## InGaZnO4 (amorphous, quench rate = 3 K/ps), O atom (bonded to 1 In, 1 Ga and 1 Zn; 3.96 Å from the defect) at interstitial H (charge -1; as H on metal; nearest metals Zn at 1.8 Å, Zn at 2.0 Å, Ga at 2.0 Å, Ga at 2.8 Å and Zn at 3.1 Å)
HSE06 on r2SCAN geometries results
remark: such values missed their lab check; a learned potential made the glass; usually not the lowest form at this charge
C_Q (e²qQ/h) of ¹⁷O: 4.85 MHz